{"formula": "TlSr2PuBr8", "sg": "P2/m", "xc": "r2SCAN+U", "mean Bader charge (Tl) [e]": 0.71, "mean Bader charge (Sr) [e]": 1.61, "mean Bader charge (Pu) [e]": 1.97, "mean Bader charge (Br) [e]": -0.74}